Calculated properties

Task: estimate the HSE06 result for copper replacing indium (Cu(In)) in InAl₃P₄ (space group P4̄3m) (alloy with an ordered atomic arrangement).
Answer: distance from the Cu atom to its nearest neighbour, P (charge -2) 2.32 Å and displacement of the Cu atom from the lattice site (charge -2) 0.00 Å

Task: estimate the r2SCAN+rVV10 result for C₂H₆ on Si(100)-(2×1) bearing a NH₂–H pair on every dimer in the same-side (non-alternating) arrangement along the row (molecularly adsorbed at 0.85 per nm²).
Answer: shortest nonbonded distance from adsorbate C to surface H 2.81 Å, largest change in C-H bond length on adsorption 0.003 Å and largest change in C-C bond length on adsorption 0.001 Å

Task: estimate the r2SCAN result for In-site-doped In₂O₃ (Ia-3) with [Ge]/([Ge] + [In]) = 1.56% (4.8×10²⁰ cm⁻³) (r2SCAN cell dimensions of the dopant-free crystal, periodic neutral dopants on 6-coordinate sites with O ligands, local point group -3, spin-orbit effects excluded) (remark: not checked against measurements; another form is close in energy, and other methods may prefer it).
Answer: band velocity relative to the undoped band's (corrected for the array's band folding, at the Fermi surface) 1, spectral weight kept by the unfolded band (at the Fermi surface) 98 %, share of the band on Ge (at the Fermi surface) 1.2 % and share of the band on the replaced atom before doping (at the Fermi surface) 0.9 %

Task: estimate the DLPNO-CCSD(T)/CBS//B3LYP-D4 plus ωB97M-V/SMD solvation result for the solution reaction HF + Si(OH)₃(Si(GeH₃)₃) → SiF(OH)₃ + SiH(GeH₃)₃ (solvent: water) (1 M undissociated species in pure water, implicit solvent only) (remark: checked against only a few measurements; the continuum hydrates HF too weakly).
Answer: Gibbs energy of reaction at 25 °C -147.7 kJ/mol

Q: What does HSE06 ΔSCF on r2SCAN geometries give for the O atom (of those within 4 Å) whose 1s level changes most at interstitial H (charge -1) in amorphous In-Ga oxide (In:Ga = 3:1) (remark: not checked against measurements; a learned potential made the glass; some sites may ionize in a larger cell; some sites aren't minima in HSE06; some sites include a lasting rearrangement of the glass; most sites probably have a lower form)?
A: The scatter (1σ) of the core-level O 1s binding-energy shift (over 34 sites) is 0.40 eV.

Task: estimate the r2SCAN+rVV10 result for the etch step (*Ge)GeF3 + *Ge-F → *Ge + *Ge + GeF4(g) (GeF4 leaving, with a neighbour's F; once the site has reacted with 2 F2) on fluorine-terminated germanium (110) with one Ge-F bond per top-layer atom (A_cell = 1.36 nm²) (remark: this method missed its lab check on barriers).
Answer: activation barrier 1.10 eV

Q: What does LC-ωPBE-D3(BJ)/SMD//B3LYP-D4 give for Si–N bond scission by N(CH₃)₄⁺/OH⁻ in water for the Si(NH₂)₃-N(SiH₃)₂ cluster model of silicon nitride (microsolvated by 3 additional H2O, c(preassociated etchant) = 1 mol/L, associative path) (remark: this method missed its lab check; no saddle was found, so a constrained structure stands in for it)?
A: The Gibbs energy of the second transition state relative to the separated reactants (Si-N breaks, 25 °C) is 57.0 kJ/mol.

Task: estimate the HSE06 result for P on C's site next to a vacancy of C in 4H-SiC (space group P63mc) (on the quasi-cubic site of C and the quasi-cubic site of C, net spin 0 μB at charge +3 and 1 μB at charge +2) (remark: the pair isn't bound at some charges).
Answer: mass-weighted displacement ΔQ between the charge states (+3/+2) 1.71 amu^½ Å and largest displacement of an atom between the charge states (+3/+2) 0.21 Å

Task: estimate the r2SCAN+rVV10//rev-vdW-DF2 result for CHCCH adsorbed on RuAl(110) exposing both Al and Ru atoms (remark: the same calculation in rev-vdW-DF2 missed its lab check; the slab's lower magnetic state isn't used).
Answer: formation energy (against CH4(g) and H2(g)) 3.86 eV

Q: What does rev-vdW-DF2 give for Ta((CH3)3CN)(N(CH3)2) adsorbed on Al-terminated Al3Ta(110) precovered with 17.2 Al per nm² (slab cell with a surface area of 1.4 nm²) (remark: the surface itself rearranges)?
A: The net Bader charge on the adsorbate is -1.65 e, the work function change on adsorption is -0.79 eV and the highest harmonic wavenumber of the adsorbate is 3020 cm-1.

Task: estimate the ωB97M-V//ωB97X-D3(BJ) result for the protolytic cleavage of a ligand from Al(CH₃)₃ by CH₃C(O)OH yielding Al(CH₃C(O)O)(CH₃)₂ and CH₄ in the gas phase.
Answer: reaction enthalpy at 298 K -221.8 kJ/mol, Gibbs energy of reaction at 100 °C and 1 bar -204.1 kJ/mol, Gibbs energy of reaction at 200 °C and 1 bar -199.5 kJ/mol, Gibbs energy of reaction at 300 °C and 1 bar -195.0 kJ/mol and Gibbs energy of reaction at 400 °C and 1 bar -190.3 kJ/mol

Task: estimate the DD-PBE0 on HSE06 geometries result for the lithium–nitrogen complex (Li(Mg)–N(O)) in MgO (space group Fm3̄m) (charge 0, spin 1, about C2v symmetry, nucleus: O with 6 Mg at 2.09 to 2.14 Å, 2.92 Å from the atom with the most spin, mean of 2 alike).
Answer: isotropic ¹⁷O hyperfine coupling a -4.62 MHz, axial ¹⁷O hyperfine coupling b (A∥ = a + 2b) -4.11 MHz, quadrupole coupling eQVzz/h of ¹⁷O -0.96 MHz and net spin on the atom (in its Voronoi cell) 0.043 electrons

Task: estimate the harmonic transition-state theory on r2SCAN+rVV10//rev-vdW-DF2 result for Cl loss from SiCl₄* to give SiCl₃* and Cl* on the Si-terminated (112) facet of tetragonal-phase MoSi₂ already carrying 14.5 F adatoms per nm² (slab cell with a surface area of 1.24 nm²) (remark: the same calculation in rev-vdW-DF2 missed its lab check on clean surfaces' barriers; the surface itself rearranges; the layer has a lower arrangement that the search missed; the saddle has no imaginary mode on a rigid slab; may include a further rebuilding of the surface; the saddle is mainly another motion than the bond's breaking; may be too fast, as any rise to the separated fragments isn't counted).
Answer: log10 of the forward rate constant in s⁻¹ (200 °C) -24.9, log10 of the forward rate constant in s⁻¹ (300 °C) -18.6 and log10 of the forward rate constant in s⁻¹ (400 °C) -14.1

Task: estimate the r2SCAN-D4/SMD//B3LYP-D4 result for the H₃PO₄ + Si(OH)₃(NHSiF₃) reaction leading to Si(OH)₃(NH₂) + SiF₃(OP(O)(OH)₂) in an aqueous medium (1 M undissociated species in pure water, implicit solvent only) (remark: checked against only a few measurements).
Answer: Gibbs energy of reaction at 25 °C -9.3 kJ/mol

Task: estimate the PBEsol on rescaled r2SCAN geometries result for He trapped at a vacancy of Si in CoSi₂ (space group Fm3̄m) (V_Si-trapped He, 7 Si/6 Co coordination, V_Si formation counted, referenced to He(g) and pure Si) (remark: not checked against measurements; a site further from the vacancy may bind it more).
Answer: solution energy (without zero-point energy) 4.40 eV and solution energy (with zero-point energy from r2SCAN) 4.53 eV

Q: What does binary-encounter-Bethe (BEB) theory on G0W0 levels//ωB97X-D3(BJ) give for gaseous AlHBr (name: bromohydridoaluminium) (remark: not checked against measurements)?
A: The total electron-impact ionization cross section at 10 eV is 0.260 Å², the total electron-impact ionization cross section at 12 eV is 0.830 Å², the total electron-impact ionization cross section at 15 eV is 2.42 Å², the total electron-impact ionization cross section at 20 eV is 4.72 Å², the total electron-impact ionization cross section at 30 eV is 7.16 Å² and the total electron-impact ionization cross section at 50 eV is 8.42 Å².

Q: What does ωB97M-V/SMD//B3LYP-D4 give for the aqueous oxidation of the Ge-Si bond of GeH(SiH3)2-SiH3 (a cluster model of SiGe) by peracetic acid (3 further explicit waters, etchant at 1 mol/L, one-step oxidation) (remark: this method missed its lab check; the change with temperature is unreliable; ωB97M-V's barriers for Ge and SiGe are far above those from measured etch rates)?
A: The log10 of the Eyring rate per bond in s⁻¹ (80 °C, 1 mol/L of etchant) is -4.5.

Task: estimate the HSE06 result for scandium replacing yttrium (Sc(Y)) in cubic Y₂O₃ (charge +1, spin 1/2, on the Y site with 6 O at a mean 2.28 Å, about C1 symmetry, nucleus: Sc with 6 O at 2.07 to 2.29 Å, part of the defect, 2.29 Å from the atom with the most spin) (remark: transition-metal guests' couplings missed their lab check).
Answer: isotropic ⁴⁵Sc hyperfine coupling a -11.1 MHz and axial ⁴⁵Sc hyperfine coupling b (A∥ = a + 2b) -0.26 MHz

Q: What does r2SCAN with a full core hole give for an O atom (of a hydroxyl; neighbours Ga at 1.94 Å (which has 5 O), Ga at 2.02 Å (5 O); H at 0.974 Å; 0.97 Å from the defect) at interstitial H (charge +1; as a hydroxyl; nearest metals Ga at 2.4 Å, Ga at 2.5 Å, Ga at 2.9 Å, In at 3.0 Å and Ga at 3.1 Å) in amorphous In-Ga mixed oxide with a molar In-to-Ga ratio of 1:5 (broadening = 1 eV, energy calibrated to expt. ZnO peak) (remark: not checked against measurements; a learned potential made the glass; includes a lasting rearrangement of the glass)?
A: The peak cross-section of the O K-edge absorption (1st of 4 peaks) is 1.35 Mb, the peak cross-section of the O K-edge absorption (2nd of 4 peaks) is 1.18 Mb, the peak cross-section of the O K-edge absorption (3rd of 4 peaks) is 0.70 Mb and the peak cross-section of the O K-edge absorption (4th of 4 peaks) is 0.45 Mb.

Task: estimate the HSE06 result for Ge on Al's site in α-Al2O3 (space group R-3c) (net spin 1 μB at charge -2 and 0 μB at charge -3) (remark: one charge is never the lowest (negative U); such energies were too low in their lab check).
Answer: vertical photoionization energy (electron release from charge -3) 2.00 eV and vertical emission energy if radiative (hole capture at charge -3) 6.12 eV

Q: What does HSE06 give for Ni on Si's site in zinc-blende SiGe (space group F-43m) (an ordered alloy, charge -2, spin 1, about C3v symmetry)?
A: The net spin on all the Ge atoms is 0.40 electrons, the net spin on all the Ni atoms is 1.30 electrons and the net spin on all the Si atoms is 0.30 electrons.

Q: What does optB86b-vdW on r2SCAN geometries give for dissolved Ta in Ni₃Si (space group Pm3̄m) (Δμi ≤ 0 and vacancy E_f ≥ 0 as the only bounds on the rich limits, no limits from other compounds) (remark: not checked against measurements; a lower, disordered structure isn't counted; this route is in doubt)?
A: The equilibrium activation energy of diffusion as an interstitial, from its most stable site (Ni-rich) is 6.85 eV and the equilibrium activation energy of diffusion as an interstitial, from its most stable site (Si-rich) is 5.24 eV.

Task: estimate the r2SCAN result for InP (F-43m) with N on 1.56% of the P sites (3.1×10²⁰ cm⁻³) (periodic array of neutral dopants, at the undoped r2SCAN+rVV10 lattice, site symmetry -43m) (remark: not checked against measurements).
Answer: mean nearest-neighbor distance of N 2.249 Å, displacement of N from the lattice site 0.00 Å and mean nearest-neighbor distance of the replaced atom in the undoped host 2.549 Å

Task: estimate the PBEsol on HSE06 geometries result for Rh on Zn's site in wurtzite ZnO (space group P63mc) (charge 0, spin 3/2, about C3v symmetry, nucleus: O with 4 Zn at 1.96 to 1.98 Å, 4.99 Å from the atom with the most spin, mean of 3 alike).
Answer: isotropic ¹⁷O hyperfine coupling a -1.80 MHz, axial ¹⁷O hyperfine coupling b (A∥ = a + 2b) -0.26 MHz, quadrupole coupling eQVzz/h of ¹⁷O 0.22 MHz and net spin on the atom (in its Voronoi cell) 0.004 electrons